According to r2SCAN, Mn2Ni2SiAs (R3m) has a theoretical density of 6.49 g/cm³, an E_hull (compound itself excluded from the hull) of 116 meV atom⁻¹, a cohesive energy of the solid of 4.26 eV atom⁻¹ and an electronic density of states at the Fermi level N(E_F) of 0.37 per eV per atom. According to r2SCAN+rVV10, Ru2Pd3Sb5 (Pnma) has a net spin moment of 0.00 μB/atom. At the r2SCAN level, antiperovskite HgMn3N (Pm-3m) shows an average volume per atom of 13.8 Å^3/atom. At the PBEsol level, the Zr-Ta-Fe compound Zr2TaFe6 (P-3m1) shows an average volume per atom of 13.4 Å^3/atom. According to r2SCAN, IO7ScSe (P3) has a calculated band gap of 4.49 eV. According to r2SCAN+rVV10, nickel gallium antimonide (Ni3Ga2Sb4) (P21/c) has a formation energy from the elements of -0.15 eV atom⁻¹. At the r2SCAN level, BaMgMoO5 (P63/mmc) shows a calculated band gap of 3.34 eV. According to r2SCAN, the Mg-Hf-Al compound MgHfAl (P4/mmm) has a theoretical density of 6.44 g/cm³, an E_hull (compound itself excluded from the hull) of 203 meV atom⁻¹, a cohesive energy of the solid of 4.00 eV atom⁻¹ and an electronic density of states at the Fermi level N(E_F) of 0.47 per eV per atom. According to r2SCAN, Sr2MnGeO6 (Fm-3m) has a net spin moment of 0.00 μB/atom. According to r2SCAN, copper indium oxide (Cu3InO6) (P21/c) has a theoretical density of 6.47 g/cm³, an E_hull (compound itself excluded from the hull) of 18 meV atom⁻¹ and a cohesive energy of the solid of 4.03 eV atom⁻¹. According to r2SCAN+DMFT at 600 K with a fixed double counting, paramagnetic, chromium nickel carbide (Cr3Ni2C) (P4132) (double counting: fixed, bands: r2scan, kelvin: 600) has a PM-state E_gap (DMFT) of 0.0 eV, a DMFT mass renormalization of 1.44, a Sommerfeld coefficient γ per formula unit from DMFT of 24.1 mJ/(mol K²), a largest long-lived local moment along one axis in paramagnetic DMFT of 0.35 μB and a max. local √⟨m_z²⟩ (DMFT) of 2.03 μB. At the HSE06+D3 level, C28H2O10N28S4 (P-1) shows a formation energy from the elements of 0.15 eV atom⁻¹. According to PBEsol, ruthenium niobium oxide (RuNbO4) (I41md) has an average volume per atom of 11.0 Å^3/atom. At the r2SCAN level, ZnPdScF7 (P21/c) shows a highest magnetic moment on any atom of 1.40 μB, a μ_0M of 0.00 T and a ferromagnetic stabilization energy relative to the lowest competing magnetic order of -27 meV per magnetic atom. When Sb2Te3 (rhombohedral, R-3m) is measured, the density is 6.5 g/cm³. According to optB88-vdW, Sb2Te3 (Pnma) has a theoretical density of 6.04 g/cm³ and an E_hull (compound itself excluded from the hull) of 40 meV atom⁻¹. At the r2SCAN+rVV10 level, tungsten gold phosphide (W2Au3P5) (Pmn21) shows a formation energy from the elements of -0.26 eV atom⁻¹. At the r2SCAN+U level, NiSiB2O6 (C2/c) shows a net spin moment of 0.00 μB/atom. According to PBEsol+DMFT at 600 K with a fixed double counting, paramagnetic, strontium titanium vanadium nitride (Sr3Ti2VN6) (Pmmn) (double counting: fixed, bands: pbesol, kelvin: 600) has a PM-state E_gap (DMFT) of 0.0 eV, a DMFT mass renormalization of 2.13, a Sommerfeld coefficient γ per formula unit from DMFT of 8.3 mJ/(mol K²), a largest long-lived local moment along one axis in paramagnetic DMFT of 0.52 μB and a max. local √⟨m_z²⟩ (DMFT) of 1.67 μB. According to r2SCAN+rVV10, FeP3N6 (P43212) has a highest magnetic moment on any atom of 3.82 μB, a μ_0M of 0.00 T and a ferromagnetic stabilization energy relative to the lowest competing magnetic order of -26 meV per magnetic atom. At the r2SCAN level, AlBCeO5 (P21/c) shows a net spin moment of 0.00 μB/atom. At the r2SCAN+U level, nickel zirconium oxide (Ni3ZrO5) (Pca21) shows a net spin moment of 0.00 μB/atom. According to r2SCAN, protactinium chromium silicide (Pa3Cr2Si3) (Cmcm) has a formation energy from the elements of -0.42 eV atom⁻¹. At the PBEsol+DMFT at 600 K with a fixed double counting level, the Co-Ru compound CoRu3 (P-6m2) shows a smaller of the magnetic-ion shares of the valence and conduction band edge states in DMFT, taken as 0 when no gap exists or a wide band sets it of 0.00 % and a site-averaged persistent magnetic moment μ_Co in DMFT of 0.59 μB. At the r2SCAN level, B8BeNb4SiV12 (P4/mcc) shows an average volume per atom of 11.3 Å^3/atom. At the r2SCAN level, eta-carbide CMn3Mo3 shows a formation energy from the elements of -0.05 eV atom⁻¹. According to r2SCAN, ordered Ba0.6Ca0.4O (Cm) has a theoretical density of 5.18 g/cm³, an E_hull (compound itself excluded from the hull) of 94 meV atom⁻¹ and a cohesive energy of the solid of 5.30 eV atom⁻¹. According to r2SCAN+rVV10, yttrium gold indium selenide (YAu2InSe5) (P63/mmc) has a theoretical density of 7.19 g/cm³, an E_hull (compound itself excluded from the hull) of 276 meV atom⁻¹, a cohesive energy of the solid of 3.69 eV atom⁻¹ and an electronic density of states at the Fermi level N(E_F) of 0.48 per eV per atom. According to r2SCAN, copper hafnium fluoride (CuHfF2) (P-4) has an average volume per atom of 13.3 Å^3/atom. According to r2SCAN, yttrium hafnium silicide (Y2HfSi) (I4/mcm) has a highest magnetic moment on any atom of 0.27 μB, a μ_0M of 0.00 T, a spin polarization ratio at the Fermi energy (absolute value) of 0.00 % and a ferromagnetic stabilization energy relative to the lowest competing magnetic order of -23 meV per magnetic atom. At the r2SCAN level, ordered Sn0.6Ge0.4 (C2) shows an average volume per atom of 30.0 Å^3/atom. At the G0W0 with the Bethe-Salpeter equation (from r2SCAN) level, GeNaS4Sc (C2/m) shows a calculated optical energy gap from BSE on top of G0W0 of 3.04 eV, a G0W0-BSE energy of the first direct exciton of 3.08 eV and a calculated E_b of the optical-gap exciton of 0.51 eV. According to HSE06, LiBeSbO4 (Pnma) has a calculated band gap of 4.29 eV.